First-principles data

| crystal | case | theory | remark | result |
|---|---|---|---|---|
| pristine RuAl (110) facet | Ru atom (in C8H10O2Ru; bonded to 6 C, and to 2 Al of the surface) of reacted tricarbonyl(2,3-dimethylbutadiene)ruthenium (split into C8H10O2Ru (on Al and Ru) and CO (on Ru)), surface coverage 1.00 nm⁻² | PBEsol ΔSCF on r2SCAN+rVV10 geometries | its lab check passed, but had no case like this; its calibration, in a metal, may not carry over; other products may be lower; less sure for a transition metal in a compound | Ru 3d5/2 core-electron binding energy (CEBE) from E$_{F}$ on a scale anchored to one measured line 279.72 eV |
| bare Ru(0001) | surface Ru atom (bonded to 9 Ru, and to N of the adsorbate; level with the adsorbate-free surface's top heavy atom) beside intact adsorbed pyridine, coverage 0.99 per nm² | RPBE ΔSCF on r2SCAN+rVV10 geometries | its lab check passed, but had no case like this | Ru 3d5/2 core-electron binding energy (CEBE) from E$_{F}$ on a scale anchored to one measured line 279.87 eV; Ru 3d5/2 chemical shift referenced to the substrate's own Ru 3d5/2 line -0.13 eV |